Calculated properties

r2SCAN+rVV10 gives wurtzite-type AlN with beryllium substituted on 25% and titanium on 25% of the cation sites (relaxed lattice parameters and positions (zero stress), one Al$_{24}$Be$_{12}$Ti$_{12}$N$_{48}$ SQS, no configurational averaging) (remark: this method missed its lab check) an in-plane optical dielectric constant (perpendicular to c) of 5.55 and an ε∞ (E ∥ c) of 5.94.

rev-vdW-DF2//r2SCAN+rVV10 gives borazine adsorbed on α-cristobalite SiO2(101) with 4.9 single silanols per nm² (adsorbed without dissociation, 0.61/nm²) (remark: the same calculation in r2SCAN+rVV10 missed its lab check) an adsorption energy (negative if bound) of -0.49 eV.